* hexagonal Cu₆SbSn (space group P6̄m2, #187): SevenNet-l3i5 (machine-learned potential) elastic constant C44 23.77 GPa, Poisson's ratio (Hill average) 0.442, longitudinal speed of sound in a polycrystal 3.688 km/s, transverse speed of sound in a polycrystal 1.193 km/s, elastic Debye temperature 165.3 K
* TiAlBr6 (space group R-3): PET-OMat-S (machine-learned potential) elastic constant C44 27.68 GPa, Poisson's ratio (Hill average) 0.178, longitudinal speed of sound in a polycrystal 3.621 km/s, transverse speed of sound in a polycrystal 2.267 km/s, elastic Debye temperature 248.1 K
* trigonal ordered HgBeSe₀.₅Te₁.₅ (space group P3m1, #156): PET-OMat-S (machine-learned potential) elastic constant C44 19.98 GPa, Poisson's ratio (Hill average) 0.300, longitudinal speed of sound in a polycrystal 3.267 km/s, transverse speed of sound in a polycrystal 1.745 km/s, elastic Debye temperature 191.2 K
* tetragonal KNaPo (space group P4/nmm, #129): PET-MAD-S 1.6 (machine-learned potential) elastic constant C44 8.31 GPa, Poisson's ratio (Hill average) 0.259, longitudinal speed of sound in a polycrystal 2.610 km/s, transverse speed of sound in a polycrystal 1.488 km/s, elastic Debye temperature 148.2 K